First-principles data

Ca1 N2 Si1 in P41212, #92 by hybrid DFT (HSE06) => net magnetic moment 0.0 μB/atom